DFT (PBEsol) gives CrFe₂Pd₈ [C2/m, monoclinic] (remark: not the ground state) a total magnetic moment per atom of 0.99 μB per atom.
HSE06 hybrid DFT predicts that MgNNi (110) [P4/mmm, tetragonal] (d_slab = 13.2 Å) has a total magnetic moment per atom of 0.34 μB per atom.
DFT (PBEsol) gives BiCeNi [F4̄3m, cubic] a total magnetic moment per atom of 0.29 μB per atom.
HSEsol predicts that AgCo₂F₈Ni [Cmmm, orthorhombic] (remark: not the ground state) has a total magnetic moment per atom of 0.75 μB per atom.
r2SCAN meta-GGA predicts that Fe5CoPdPt3 [Pmm2] has a total magnetic moment per atom of 1.91 μB per atom.
HSE06 hybrid DFT gives Al₂Fe₃Si (101̄0) [P6₃/mmc, hexagonal] (d_slab = 12.4 Å) a total magnetic moment per atom of 1.15 μB per atom.
HSE03 predicts that Co₄FeNi₇ [P1̄, triclinic] has a total magnetic moment per atom of 1.37 μB per atom.
PBEsol+SOC predicts that CoNi₂Zn (100) [I4/mmm, tetragonal] (d_slab = 3.5 Å) has a total magnetic moment per atom of 0.65 μB per atom.
r2SCAN meta-GGA predicts that trirutile O₆Ta₂V (100) (d_slab = 4.8 Å) (remark: not the ground state) has a total magnetic moment per atom of 0.33 μB per atom.
HSE06 hybrid DFT predicts that a freestanding sheet of GeMnS₄ [C2/m, monoclinic] (2-layer slab) has a total magnetic moment per atom of 0.50 μB per atom.
r2SCAN+rVV10 gives the (100) surface of Sr2CoOsO6 [I4/m] (5.5 Å film) a total magnetic moment per atom of 0.50 μB per atom.
DFT (PBEsol) gives C₄CrHfTi₂ (010) [C2/m, monoclinic] (d_slab = 6.1 Å) a total magnetic moment per atom of 0.00 μB per atom.
r2SCAN meta-GGA predicts that AlCo₂Ru₂Ti₃ [C2/m, monoclinic] has a total magnetic moment per atom of 0.13 μB per atom.
HSE06 hybrid DFT predicts that Fe₂Ni₃Pt₅ (101) [P4/mmm, tetragonal] (d_slab = 10.6 Å) has a total magnetic moment per atom of 1.25 μB per atom.
rMS-RPBEl predicts that Fe₂O₆PbSn (110) [Pmn2₁, orthorhombic] (d_slab = 8.9 Å) (remark: not the ground state) has a total magnetic moment per atom of 0.81 μB per atom.
DFT (PBEsol) predicts that Co₃Nb₂Zn₂ (0001) [R3̄m, rhombohedral] (d_slab = 12.6 Å) has a total magnetic moment per atom of 0.08 μB per atom.
HSE06 hybrid DFT gives B19 AuTi [Pmma, orthorhombic] a total magnetic moment per atom of 0.66 μB per atom.
optB86b-vdW gives AsFe₃ (101̄0) [P6₃/mmc, hexagonal] (d_slab = 8.7 Å) a total magnetic moment per atom of 1.65 μB per atom.
DFT (PBEsol) predicts that MgNi5 [Cmmm] has a total magnetic moment per atom of 0.32 μB per atom.
DFT (PBEsol) gives Fe₄PdPt₂ [I4mm, tetragonal] a total magnetic moment per atom of 1.57 μB per atom.
DFT (PBEsol) gives CoMoNbTi (100) [Imm2, orthorhombic] (d_slab = 6.4 Å) a total magnetic moment per atom of 0.18 μB per atom.
r2SCAN meta-GGA predicts that Al₂CoCu₂ [I4/mmm, tetragonal] has a total magnetic moment per atom of 0.37 μB per atom.
AM05 predicts that Mn3V2PtC2 [Cm] (remark: doubtful) has a total magnetic moment per atom of 0.50 μB per atom.
HISS predicts that Cu₂Ni₃Ru (112̄0) [P3m1, trigonal] (d_slab = 7.6 Å) has a total magnetic moment per atom of 0.72 μB per atom.
DFT (PBEsol) predicts that a slab cut parallel to the (001) plane of CaIrO₃ (thickness ≈ 10 Å, S substituted for the outermost O) has a total magnetic moment per atom of 0.08 μB per atom.
r2SCAN meta-GGA gives a (11-20) film of CoCu2Al (about 8 Å thick, with In for the outermost Al) a total magnetic moment per atom of 0.40 μB per atom.
r2SCAN meta-GGA predicts that Eu₅Pd₂ (001) [C2/c, monoclinic] (d_slab = 7.6 Å) has a total magnetic moment per atom of 5.26 μB per atom.
HSEsol gives AgAl₄Co₆Rh₅ [Cm, monoclinic] a total magnetic moment per atom of 0.82 μB per atom.
r2SCAN meta-GGA gives AgCo₂Cu (112̄0) [R3m, rhombohedral] (d_slab = 5.2 Å) a total magnetic moment per atom of 0.97 μB per atom.
DFT-LDA predicts that O₄SnV (110) [I4₁md, tetragonal] (d_slab = 9.2 Å) has a total magnetic moment per atom of 0.13 μB per atom.
r2SCAN meta-GGA predicts that Co₃Mn₂Pt₃ReV₃ [P1̄, triclinic] (remark: doubtful) has a total magnetic moment per atom of 0.60 μB per atom.
DFT (PBEsol) gives Co₄Ga₅Mn (110) [P4/mmm, tetragonal] (d_slab = 4.0 Å) a total magnetic moment per atom of 0.69 μB per atom.